DFT results

r²SCAN with spin–orbit coupling run on FeRbTe₂ (C2/c) finished: orbital moments (spins along [201], Fe) = 0.114 μB, orbital moments (spins along b, Fe) = 0.115 μB
r²SCAN shifted to the HSE06 gap run on Ba₂Cr₂CsH₁₁ (I4/mmm) finished: refractive index at 589 nm (across c) = 1.85, refractive index at 589 nm (along c) = 1.84